Calculated properties

WReS3Se (space group P3m1) / revTPSS / electronic density of states near the Fermi level (within about 0.2 eV): 0.456 states/eV per atom / near-EF spin polarization: 20.09 % / maximum atom-resolved spin moment: 0.471 μB